Computed values

With HSE, we obtain for IrLaSiC (space group P4/nmm, No. 129) a calculated band gap of 0.00 eV. With r²SCAN, we obtain for CoRuTa (space group P6<sub>3</sub>/mmc, No. 194) (6 GPa) a volume of 13.3 Å³ per atom.